Calculated properties

Crystal & Symmetry & Method & V/N [Å³/atom] \\
\hline
Sr6Ag5Au & Cmmm & r2SCAN & 29 \\
TlICl & I4/mmm & r2SCAN+rVV10 & 36 \\
K2NaTiF6 & Immm & r2SCAN+U & 15 \\
Y12Ru6Sn & Im-3 & r2SCAN & 25 \\
VP4O12 & C2/c & r2SCAN+U & 12 \\
Na3Cd2CoO6 & C2/m & r2SCAN+U & 12 \\
PtZnGa & P4/nmm & r2SCAN & 17 \\
Sr3In2Sn & Cmmm & r2SCAN & 33 \\
Ca2IrGa12 & P4/mmm & r2SCAN & 19 \\
Hf2ZrTi3N6 & C2/m & r2SCAN & 11 \\
K2(NO2)(NO3) & P1 & r2SCAN & 17 \\
Sc3Ag4 & I4/mmm & r2SCAN & 19 \\
Ba2In5Al3 & P-4m2 & r2SCAN & 28 \\
Tl3Mn2HfSe6 & C2/m & r2SCAN+rVV10 & 25 \\
Pt8Cu2In & C2/m & r2SCAN & 15 \\
CsGaCrF6 & Imma & r2SCAN+U & 16 \\
FrCrP2S7 & C2 & r2SCAN+rVV10 & 25 \\
CaSbF5 & Pbcm & r2SCAN & 14 \\
NiRu2Ir9 & P4/mmm & r2SCAN & 14 \\
RbIBrF & R3m & r2SCAN+rVV10 & 36 \\
V6CoGa & Pm-3 & r2SCAN & 13 \\
TlLaCu2F8 & I422 & r2SCAN & 16 \\
CsInSe2 & C2/c & r2SCAN+rVV10 & 35 \\
C10H16O4 & P2_1 & r2SCAN+rVV10 & 8 \\
BaCeCl6 & C2/m & r2SCAN+rVV10 & 30 \\
ScHf2Co2 & P4/mbm & r2SCAN & 17 \\
CuAuAl2S4 & I-42m & r2SCAN & 20 \\
Y8AuGe3Te4 & R-3m & r2SCAN+rVV10 & 27 \\
NbTcS4 & Pm & r2SCAN+rVV10 & 18 \\
Sc3Ir2In3 & P-62m & r2SCAN & 20 \\
PbAc2MgO6 & P2_1/c & r2SCAN & 14 \\
SrRhPt & Imma & r2SCAN & 19 \\